DFT results

ScRhIn₅ (P4/mmm) / PBEsol / enthalpy of formation -0.40 eV/atom
MgScAuPt (P4mm), on the lattice of MgScIrPt / LDA / computed energy gap 0.00 eV
TaRu (P4/nmm) / PBEsol / computed energy gap 0.00 eV
CdAlAsSe (R3m) / PBEsol / lowest optical phonon frequency at Γ (imaginary shown as negative) 48.37 1/cm
Pt₃Ni₂In (P4/mmm) / vdW-DF-C09 (remark: doubtful: it includes the strain energy of another functional's geometry) / enthalpy of formation -0.13 eV/atom
SrCuAsF (P4/nmm) / r2SCAN / lowest optical phonon frequency at Γ (imaginary shown as negative) 63.25 1/cm
CaZrIr₂ (P4/mmm) / AM05 / enthalpy of formation -0.55 eV/atom
Cd₂Zn₂SeS₃ (C2), at the lattice parameters of Mg₂Zn₂SeS₃ / r2SCAN / mean nearest-neighbour (NN) spacing 2.363 Å / mean distance between the cadmium site and the 4 closest atoms 2.526 Å
Cu3CeBi2 (P-3m1) / LDA / cell volume per atom 19.8 Å³/atom
1T-TiS₂, +2% [11-20] uniaxial strain, lateral dimensions fixed / LDA (remark: without LO-TO splitting) / highest phonon wavenumber at q = 0 (without LO–TO splitting) 381 1/cm
β-Ga₂Se₃ / r2SCAN (remark: without LO-TO splitting) / highest phonon wavenumber at q = 0 (without LO–TO splitting) 284 1/cm
CsInW₂O₈ (P-3m1) / WC / cell volume per atom 20.5 Å³/atom
Be₂ZnSe₃ (Cc) / r2SCAN / unit-cell parameter a 6.516 Å / length of lattice vector b 11.32 Å / unit-cell parameter c 6.504 Å / density 4.693 g/cm³ / mean nearest-neighbour (NN) spacing 2.265 Å / β angle of the conventional unit cell 109.1 deg
Sc2GeS (R-3m) / HSE06 / lowest optical phonon frequency at Γ (imaginary shown as negative) 185.1 1/cm
Ru₂CuAl₉ (P-3m1) / r2SCAN+SOC / D(E) averaged from about 0.4 eV below to about 0.4 eV above E_F 0.318 states/eV per atom
Si₃GeSn₂ (I-4m2), (001)-plane biaxial strain: +1% / r2SCAN / unit-cell parameter a 4.184 Å / unit-cell parameter c 17.46 Å / density 4.285 g/cm³ / mean nearest-neighbour (NN) spacing 2.529 Å / minimum first-shell coordination distance d_min of Sn 2.586 Å / maximum first-shell bond length around tin 2.589 Å
MgMoAu₂ (P4/mmm) / r2SCAN / cell volume per atom 16.6 Å³/atom
C15 ZrCr₂ / HSEsol / lowest optical phonon frequency at Γ (imaginary shown as negative) 196.1 1/cm
InGa2Al2As5 (I-4m2) / SevenNet-0 (machine-learned potential) / shear modulus (VRH average) 25.62 GPa / VRH Young's modulus 66.72 GPa / elastic stiffness coefficient c11 96.17 GPa / elastic stiffness coefficient c12 29.62 GPa / elastic stiffness coefficient c13 42.53 GPa / elastic stiffness coefficient c33 84.72 GPa
Sc₃RhGa₂ (P4/mmm) / HSE06 / computed energy gap 0.00 eV
WNi₄ (I4/mmm) / LDA / enthalpy of formation 0.03 eV/atom
BaZr2As2 (I4/mmm) / r2SCAN / cell volume per atom 26.8 Å³/atom
Nb5Mo (Cmmm) / HSE06 / enthalpy of formation -0.05 eV/atom
MgCd₄S₂Se₃ (R3m), uniaxial strain ∥ [0001]: -4.5% / LDA / elastic strain energy 10.45 meV per atom / tension-positive uniaxial stress -2.767 GPa